First-principles data

Si₄Sn [#119], neutral Si_{Sn}, 30-atom cell, Sn-rich by LAK (remark: doubtful: it includes the strain energy of another functional's geometry) -> E_form -0.91 eV
C₂SiV₄ [#63], neutral Vac_{C}, 42-atom cell, from the pure elements by r²SCAN -> E_form 1.85 eV
S₄Te₃Zn₇ [#160], neutral V_{S} (site 2 of 4), 42-atom cell, from the pure elements by LDA (remark: doubtful: it includes the strain energy of another functional's geometry) -> E_form 4.35 eV
AlGa₆Y [#123], neutral Cᵢ, 64-atom cell, from the pure elements by HSE06 (remark: doubtful: it includes the strain energy of another functional's geometry) -> E_form 1.86 eV
Rh₂ScSi [#139], neutral Sc_{Rh}, 32-atom cell, from the pure elements by r2SCAN+SOC (remark: doubtful: it includes the strain energy of another functional's geometry) -> E_form 1.76 eV
GeSi₂Ti₅ [#40], neutral V_{Ge}, 32-atom cell, from the pure elements by r²SCAN -> E_form 4.05 eV
NaCl-type HK, neutral V_{H}, 32-atom cell, K-rich by r²SCAN -> E_form 0.53 eV
HfW3N2 [P4mm], neutral W vacancy (site 2 of 3), 24-atom cell, from the pure elements by optPBE-vdW (remark: doubtful: it includes the strain energy of another functional's geometry) -> E_form 2.19 eV